SnSi6C (Pm, No. 6); r²SCAN+SOC; formation enthalpy: 0.25 eV/atom